DFT results

1. CdZn2SeTe2 (space group Cm), +2.4% biaxial strain in the (010) plane: PET-OMat-S (machine-learned potential) volume 30.5 Å³/atom
2. rhombohedral BiAlO3 (space group R3c), started as P1: PBEsol volume 11.0 Å³/atom
3. NaEu2AlP3 (sodium europium aluminum phosphide) (space group C2/m): PBE+U volume 23.6 Å³/atom
4. Fe6Co2PtNi3 (space group Pm), -1.2% biaxial strain in the (001) plane: PBE volume 11.7 Å³/atom